{"compound": "orthorhombic Gd₃Cd₇", "space_group": "Cmmm", "method": "r2SCAN", "DOS near EF (about ±0.2 eV) [states/eV per atom]": 0.466, "spin polarization near the Fermi level [%]": 3.19, "GH [GPa]": 19.11, "modulus of elasticity (Hill average) [GPa]": 51.66, "maximum local spin moment [μ_B]": 7.442, "Poisson's ratio from the Hill-averaged bulk and shear moduli": 0.352}
{"compound": "hexagonal Hf₄Ni₃", "space_group": "P6/mmm", "method": "BEEF-vdW", "DOS near EF (about ±0.2 eV) [states/eV per atom]": 0.815}
{"compound": "monoclinic BaAu₂BiSb", "space_group": "P2₁/m", "method": "PBEsol", "remark": "doubtful", "DOS near EF (about ±0.2 eV) [states/eV per atom]": 0.350}
{"compound": "tetragonal MoCo₄Al₅", "space_group": "P4/mmm", "method": "optPBE-vdW", "DOS near EF (about ±0.2 eV) [states/eV per atom]": 0.680}
{"compound": "MgLaCu", "space_group": "C2/m", "system": "at 2 GPa", "method": "r2SCAN", "DOS near EF (about ±0.2 eV) [states/eV per atom]": 0.815}
{"compound": "orthorhombic ZrTi₅Ga₂O₂", "space_group": "Amm2", "system": "in the Hf₅ZrGa₂O₂ lattice", "method": "r2SCAN", "DOS near EF (about ±0.2 eV) [states/eV per atom]": 0.646}
{"compound": "tetragonal VMnPd₆", "space_group": "P4/mmm", "system": "at 10 GPa", "method": "LDA", "DOS near EF (about ±0.2 eV) [states/eV per atom]": 0.654, "spin polarization near the Fermi level [%]": 39.02, "maximum local spin moment [μ_B]": 3.736}
{"compound": "monoclinic NiPtBi₃", "space_group": "P2₁/m", "method": "HSE06", "DOS near EF (about ±0.2 eV) [states/eV per atom]": 0.416}
{"compound": "tetragonal Nb₈Au", "space_group": "I4/mmm", "system": "(001) biaxial strain, ε = -1%", "method": "r2SCAN+SOC", "DOS near EF (about ±0.2 eV) [states/eV per atom]": 0.849}
{"compound": "trigonal Hf₂CoCu₃Al₂", "space_group": "P3m1", "method": "HSE06", "DOS near EF (about ±0.2 eV) [states/eV per atom]": 0.406}
{"compound": "monoclinic ScCr₅", "space_group": "C2/m", "method": "PBEsol", "DOS near EF (about ±0.2 eV) [states/eV per atom]": 0.862, "GH [GPa]": 75.27, "modulus of elasticity (Hill average) [GPa]": 200.6, "Poisson's ratio from the Hill-averaged bulk and shear moduli": 0.332, "speed of sound (longitudinal, polycrystalline) [km/s]": 6.636, "S-wave velocity of the polycrystalline material [km/s]": 3.326}
{"compound": "monoclinic PtV₂S₆", "space_group": "C2/m", "system": "at 6 GPa", "method": "LDA", "DOS near EF (about ±0.2 eV) [states/eV per atom]": 0.216}
{"compound": "tetragonal S", "space_group": "I4/mmm", "system": "at 1 GPa", "method": "optB88-vdW", "DOS near EF (about ±0.2 eV) [states/eV per atom]": 0.337, "average vF [10⁵ m/s]": 8.517}
{"compound": "orthorhombic V₂WSi₆", "space_group": "C222", "system": "uniaxially strained by -2% along [001]", "method": "PBEsol", "DOS near EF (about ±0.2 eV) [states/eV per atom]": 0.413, "stress along the uniaxial loading direction (positive for tension) [GPa]": -9.124}
{"compound": "PtNi2Cu2Al5", "space_group": "P4mm", "method": "r2SCAN", "DOS near EF (about ±0.2 eV) [states/eV per atom]": 0.291, "GH [GPa]": 55.45, "modulus of elasticity (Hill average) [GPa]": 149.3, "C11 [GPa]": 202.7, "C12 [GPa]": 125.7, "C13 [GPa]": 156.3}
{"compound": "orthorhombic Ru₃Al₂Si", "space_group": "Cmmm", "system": "(100) biaxial strain, ε = +4.5%", "method": "optB86b-vdW", "DOS near EF (about ±0.2 eV) [states/eV per atom]": 0.631}